Calculated properties

Nb (Im-3m), neutral Nb vacancy, 32-atom cell, from the pure elements; PET-OMAD-S (machine-learned potential); ΔEf 2.56 eV; vs lab value: Nb (bcc, Im-3m): vacancy formation energy = 2.75 eV
GeSiSn(100) slab (#46), 6.2 Å film, hydrogen-capped; PBE; E_vac − E_CBM 3.41 eV